DFT results

We ran r²SCAN on Ti6In2H (Fm-3m) and found that its interband contribution to ε2 at 0.5 eV is 89, its interband contribution to ε2 at 0.75 eV is 54, its interband contribution to ε2 at 1 eV is 37, its interband contribution to ε2 at 1.25 eV is 31, its interband contribution to ε2 at 1.5 eV is 26 and its interband contribution to ε2 at 2 eV is 20. When rock-salt HoPo is calculated with r²SCAN+rVV10, the interband contribution to ε2 at 0.5 eV is 12, the interband contribution to ε2 at 0.75 eV is 6.1, the interband contribution to ε2 at 1 eV is 4.8, the interband contribution to ε2 at 1.25 eV is 4.3, the interband contribution to ε2 at 1.5 eV is 4.7 and the interband contribution to ε2 at 2 eV is 3.7. When Ba3Au8 (Immm) is calculated with r²SCAN, the interband contribution to ε2 at 0.5 eV is 49, the interband contribution to ε2 at 0.75 eV is 32, the interband contribution to ε2 at 1 eV is 24, the interband contribution to ε2 at 1.25 eV is 19, the interband contribution to ε2 at 1.5 eV is 19 and the interband contribution to ε2 at 2 eV is 10. When MoPt14Cu (P4/mmm) is calculated with r²SCAN, the interband contribution to ε2 at 3 eV is 12 and the interband contribution to ε2 at 5 eV is 5.2. We ran r²SCAN on Ta4GaAl (P4/mcc) and found that its interband contribution to ε2 at 3 eV is 18 and its interband contribution to ε2 at 5 eV is 10. When Y3Pd3Ga (C2/m) is calculated with r²SCAN, the interband contribution to ε2 at 0.5 eV is 77, the interband contribution to ε2 at 0.75 eV is 48, the interband contribution to ε2 at 1 eV is 35, the interband contribution to ε2 at 1.25 eV is 26, the interband contribution to ε2 at 1.5 eV is 20 and the interband contribution to ε2 at 2 eV is 14. When DyPtIn (P-62m) is calculated with r²SCAN, the interband contribution to ε2 at 0.5 eV is 36, the interband contribution to ε2 at 0.75 eV is 26, the interband contribution to ε2 at 1 eV is 23, the interband contribution to ε2 at 1.25 eV is 19, the interband contribution to ε2 at 1.5 eV is 19 and the interband contribution to ε2 at 2 eV is 18. We ran r²SCAN on Y3Ni2Ge4 (C2/m) and found that its interband contribution to ε2 at 0.5 eV is 50, its interband contribution to ε2 at 0.75 eV is 29, its interband contribution to ε2 at 1 eV is 26, its interband contribution to ε2 at 1.25 eV is 22, its interband contribution to ε2 at 1.5 eV is 20 and its interband contribution to ε2 at 2 eV is 14. When CsCl-type LiAg (Pm-3m) is calculated with r²SCAN, the interband contribution to ε2 at 0.5 eV is 25, the interband contribution to ε2 at 0.75 eV is 25, the interband contribution to ε2 at 1 eV is 34, the interband contribution to ε2 at 1.25 eV is 27, the interband contribution to ε2 at 1.5 eV is 11 and the interband contribution to ε2 at 2 eV is 4.0. When LaRhPdAs2 (P4/nmm) is calculated with r²SCAN, the interband contribution to ε2 at 3 eV is 11 and the interband contribution to ε2 at 5 eV is 8.2. We ran r²SCAN+rVV10 on Ba2NiIrSi2 (P-4m2) and found that its interband contribution to ε2 at 0.5 eV is 33, its interband contribution to ε2 at 0.75 eV is 35, its interband contribution to ε2 at 1 eV is 23, its interband contribution to ε2 at 1.25 eV is 17, its interband contribution to ε2 at 1.5 eV is 14 and its interband contribution to ε2 at 2 eV is 13. We ran r²SCAN on A15 Nb3Ge and found that its interband contribution to ε2 at 0.5 eV is 80, its interband contribution to ε2 at 0.75 eV is 51, its interband contribution to ε2 at 1 eV is 37, its interband contribution to ε2 at 1.25 eV is 40, its interband contribution to ε2 at 1.5 eV is 37 and its interband contribution to ε2 at 2 eV is 26.